| formula | symmetry | case | functional | remark | result | experimental value |
|---|---|---|---|---|---|---|
| tetragonal AgGaMg₂Se₄ | I4̄2m | - | LC-ωPBE | - | calculated largest gap near E_F 7.216 eV; calculated energy gap between occupied and unoccupied states 7.216 eV | - |
| orthorhombic BNi₃ | Cmcm | Zn_Ni (14-fold site), 1 out of 18 | OFR2 | - | density of electronic states g(E) within roughly 0.4 eV on either side of the Fermi level 0.772 states/eV per atom | - |
| trigonal Al₂CoCu₃Hf₂ | P3m1 | - | OFR2 | - | density of electronic states g(E) within roughly 0.4 eV on either side of the Fermi level 0.503 states/eV per atom | - |
| rhombohedral CNbTi | R3m | v_Ti⁰ (site 2 of 2), 24-atom cell, μ_i = μ_i(pure element) | MACE-MPA-0 (machine-learned potential) | - | ΔE_f 4.37 eV | - |
| trigonal I₆MnSbTl | P312 | (112̄0) surface, 11.3 Å thick | DFT-r2SCAN | - | E_vac − E_VBM 6.13 eV | - |
| monoclinic Au₃O₄ | P2₁/c | Pt_Au (site 2 of 2), 1 out of 12 | DFT-HSE06 | - | density of electronic states g(E) within roughly 0.4 eV on either side of the Fermi level 0.268 states/eV per atom | - |
| rhombohedral Al₈Mn₅ | R3m | - | DFT-r2SCAN | doubtful | formation enthalpy -0.17 eV per atom | formation enthalpy -40.8 kcal/mol (298 K) |
| β-BiNbO₄ | - | Cu_Bi (7-fold site), 1 out of 4 | DFT-HSE06 | - | substitution energy E_sub 2.92 eV | - |
| SrSnF6 | Immm | - | DFT-r2SCAN | - | volume 21.1 A^3/atom | - |
| tetragonal FeTi₂V | P4/mmm | - | DFT-PBEsol | - | calculated band gap 0.00 eV | - |
| tetragonal zircon BiO₄V | I4₁/amd | W_V, 25% W doping | PBEsol+U | - | total spin moment per cell 1 μ_B; maximum local spin moment 0.570 μ_B | - |
| rhombohedral Ag₂Al₂Cu₃ | R3m | Cᵢ⁰, 28-atom cell, μ_i = μ_i(pure element) | r2SCAN+D3(BJ)-ATM | - | ΔE_f 1.73 eV | - |